Within RPBE, ZnGeN2 (R-3m, #166) (under biaxial strain of +1.2% in the (0001) plane) is found to have an electron effective mass of 0.50 m₀. Within GGA-PBEsol, La2O2Te (I4/mmm, #139) (under biaxial strain of +1.5% in the (001) plane) (remark: doubtful) is found to have an electron effective mass of 0.46 m₀. Within GGA-PBEsol, zinc-blende Si0.5Ge0.5 (pressure: 0.5 GPa) is found to have an electron effective mass of 0.27 m₀. NaTaN2 (R-3m) was studied in GLLB-SC, where its electron effective mass equals 0.71 m₀. Within mBJ+SOC, GeSiC2 (P-4m2) (+1% uniaxial strain along [001]) is found to have an electron effective mass of 0.33 m₀. AlBAs2 (R3m, #160) was studied in GGA-PBEsol, where its electron effective mass equals 0.32 m₀. Hg2MgS3 (I-4m2, #119) was studied in GGA-PBE, where its electron effective mass equals 0.07 m₀. Within GGA-PBEsol, CoVSi (F-43m, #216) is found to have an electron effective mass of 0.34 m₀. Within GLLB-SC, smithsonite (ZnCO3) (R-3c) is found to have an electron effective mass of 0.71 m₀. Within GGA-PBEsol, zinc-blende GaP (under biaxial strain of +0.8% in the (001) plane) is found to have an electron effective mass of 0.31 m₀. Experiment gives GaP (F-43m) an electron mass of 0.25 m_e (n-type, cyclotron mass, B along [100], pulsed-field cyclotron resonance). calcite CaCO3 (R-3c) was studied in r2SCAN+rVV10, where its electron effective mass equals 1.85 m₀. rhombohedral NaN3 (pressure: 2.5 GPa) was studied in PBEsol+D3(BJ), where its electron effective mass equals 1.39 m₀. wurtzite ZnSe (P63mc, #186) (pressure: 2 GPa) was studied in GGA-PBE, where its electron effective mass equals 0.10 m₀. In the lab, ZnSe (zincblende, F-43m) at ambient pressure shows an electron mass of 0.14 m_e (300 K). Within GLLB-SC, calcite-type ScBO3 (R-3c) (on the lattice of InBO3) is found to have an electron effective mass of 1.64 m₀. Within non-SCC DFTB (tight binding), BN (F-43m, #216) (uniaxial strain ∥ [110]: -2.4%) is found to have an electron effective mass of 0.50 m₀. Within LAK, AlIn2P2As (I-4m2, #119) is found to have an electron effective mass of 0.15 m₀. Within DFT-LDA, InScSi2O7 (C2, #5) is found to have an electron effective mass of 0.53 m₀. Within GGA-PBEsol, hexagonal La2O3 (P-3m1) (-3.6% uniaxial strain along [0001], other dimensions held) is found to have an electron effective mass of 1.17 m₀. β-SiC (under biaxial strain of -2.4% in the (001) plane) was studied in DFT-LDA, where its electron effective mass equals 0.29 m₀. In experiments on unstrained SiC (zincblende, F-43m), the electron mass is 0.31 m_e. InBPSb (R3m, #160) (under biaxial strain of +3% in the (0001) plane) was studied in r2SCAN+rVV10, where its electron effective mass equals 0.17 m₀. GaYN2 (P-4m2, #115) was studied in rSCAN, where its electron effective mass equals 0.23 m₀. Within GLLB-SC, PdK2C2 (P-3m1, #164) (uniaxial strain ∥ [0001]: +1%) is found to have an electron effective mass of 0.48 m₀. Within GFN1-xTB (tight binding), B2NP (P3m1, #156) (under biaxial strain of +1.5% in the (0001) plane) is found to have an electron effective mass of 0.63 m₀. ordered Rb0.25Li0.75I (Pm-3m, #221) was studied in rev-vdW-DF2, where its electron effective mass equals 0.30 m₀. wurtzite CdSe (under biaxial strain of -2% in the (0001) plane) was studied in PBE+D3(BJ), where its electron effective mass equals 0.06 m₀. In the lab, unstrained CdSe (wurtzite, P63mc) shows an electron mass of 0.13 m_e (300 K). Within r²SCAN, Ga2InPAs2 (I-4m2, #119) is found to have an electron effective mass of 0.06 m₀. Within GGA-PBE, zincite (ZnO) is found to have an electron effective mass of 0.13 m₀. Experimentally, it has an electron mass of 0.24 m_e (298 K). NaCl-type SrO was studied in DFT-LDA, where its electron effective mass equals 0.49 m₀. In experiments on it, the electron mass is 0.77 m_e (polaron, Hall mobility). Within GGA-PBE, ordered Sc0.5In0.5N (P-4m2, #115) (under biaxial strain of -1% in the (001) plane) is found to have an electron effective mass of 0.27 m₀. zinc-blende AlAs (F-43m, #216) (uniaxial strain ∥ [001]: +1%) was studied in r²SCAN, where its electron effective mass equals 0.32 m₀. Experimentally, unstrained AlAs (F-43m) has an electron mass of 0.71 m_e (low temperature). rock-salt CaS was studied in GGA-PBEsol, where its electron effective mass equals 0.40 m₀. Within GLLB-SC, ordered Ga0.25Al0.75N (I-42m, #121) ((100) in-plane biaxial strain of -4.5%, no out-of-plane cell relaxation) (remark: doubtful) is found to have an electron effective mass of 0.41 m₀.